DFT results

formula	space group	case	theory	remark	electron affinity [eV]
Ni4Nb2O9(1 0 1) surface	Pbcn, orthorhombic	O (out of 5 O) termination above O, Ni, 4 O (out of 5 O), Nb, Ni, Ni2Nb, 6 O, Ni2Nb, Ni, Nb and 5 O, from the bulk band edges	r²SCAN+U	-	4.24
Ca2ScRuO6	P21/c	(010) surface, ending in O over O and Ca, from the bulk band edges	HSE	-	4.63
Ba2V2Te2O11(1 0 0) surface	P2_1/m, monoclinic	O (out of VO) termination above O, V (out of VO) and O, from the bulk band edges	HSE	-	4.19
Ti2Mn2CoIrSi2	P-4m2	(101) surface, ending in 2 Ti over CoIr, from the bulk band edges	HSE	-	2.54
CaGe(PO4)2	C2/m	(101) surface, ending in 2 O over 2 O and P, from the bulk band edges	HSE	-	2.50
KZnSb(0001) surface	P6_3/mmc, hexagonal	half a layer of K termination above ZnSb, from the bulk band edges	HSE	The ionisation energy lies outside the usual range, so it may be wrong	0.21
ZnSO4	Cmcm	(112) surface, ending in O over O and O, from the bulk band edges	r²SCAN	-	3.68
ZrNF	P21/c	(100) surface, ending in F over Zr, from the bulk band edges	HSE	-	2.99